| crystal | system | method | remark | W 4f7/2 XPS peak position on a Fermi-referenced binding-energy scale calibrated with one measured line [eV] | tungsten 4f7/2 core-electron binding energy shift (ΔCEBE) from the same level in the substrate [eV] |
|---|---|---|---|---|---|
| uncovered (110) face of tungsten | surface W atom (bonded to 10 W, and to N of the adsorbate; 0.1 Å above the adsorbate-free surface's top heavy atom; one of 2 alike) beside the adsorbed product of the step SiMe3(NMe2) → SiMe3* + NMe2*, adsorbate coverage of 0.88 per nm² | PBEsol ΔSCF on r2SCAN+rVV10 geometries | its lab check passed, but had no case like this; the product may have lower forms | 31.22 | -0.17 |